When the (100) face of NiCuO2 (C2/m) (slab thickness = 7.2 Å) is calculated with DFT-r2SCAN (remark: doubtful), the WF is 4.57 eV.

We ran MS1 on the (110) surface of MgSc2Fe (P4/mmm) (6.6 Å film) and found that its WF is 3.58 eV.

We ran optB88-vdW on the (110) surface of Ti2MoAu (Fm-3m) (4.5 Å film) and found that its WF is 4.62 eV.

We ran DFT-PBEsol on the (100) face of PtFe8 (I4/mmm) (slab thickness = 17.1 Å) and found that its WF is 4.08 eV.

We ran DFT-r2SCAN on a film with its surfaces parallel to the (0001) planes of SnCu3 (thickness ≈ 8 Å, Sb substituted for the outermost Sn) and found that its WF is 4.42 eV.

We ran DFT-HSE06 on the (010) face of Bi2Sr2O2Te3 (C2/m) (slab thickness = 6.4 Å) and found that its WF is 4.10 eV.

When the (010) face of Rh2Ti (Pnma) (slab thickness = 8.2 Å) is calculated with DFT-r2SCAN, the WF is 4.42 eV.

When the (010) face of GaPdMg (Pnma) (slab thickness = 8.3 Å) is calculated with r2SCAN+SOC, the WF is 4.18 eV.